When the etch step *RhF2 + *F → RhF3(g) (the Rh is an adatom, and takes F from the terrace) on Rh(111) with 4.0 F per nm² on its terrace (0.99 nm² cell) is calculated with r2SCAN+rVV10 (remark: not checked against measurements; its electronic state is in doubt; r2SCAN+rVV10's magnetism here may be an artefact; the open-shell product is less sure), the reaction energy including product desorption is 3.94 eV.
When w-AlN:Sc with Sc at 16.7% of cation sites ((0001) film, -1% biaxial strain, Al40Sc8N48 SQS cell, homogeneous polarization switching via the h-BN-like structure) is calculated with LDA, the Ps along c (ΔP/2) is 129.8 μC/cm².
When H transfer from adsorbed N2H4 to adsorbed acac, giving Hacac* + NH2NH*, on Ru(10-11) (Hacac: acetylacetone (enol), acac: acetylacetonate) is calculated with harmonic transition-state theory on rev-vdW-DF2 (remark: this method missed its lab check on barriers; the barrier may be too low, as DFT didn't follow the whole path), the common logarithm of the rate constant of the forward reaction in s⁻¹ per site, at 200 °C and unit coverages is 4.2, the common logarithm of the rate constant of the forward reaction in s⁻¹ per site, at 300 °C and unit coverages is 5.7, the common logarithm of the rate constant of the forward reaction in s⁻¹ per site, at 400 °C and unit coverages is 6.8 and the log10 of the site-normalized backward rate constant in s⁻¹ at unit coverages, 300 °C is 5.7.
When O vacancy near the amorphous SiO2/amorphous InGaZnO4 interface (6.4 Å into the amorphous InGaZnO4 from interface 1, total charge +2, reaction: H in the O vacancy + H on a nearby anion → the vacancy + H2) is calculated with HISS (remark: one path at one site in one model; not checked against measurements), the backward barrier is 0.45 eV.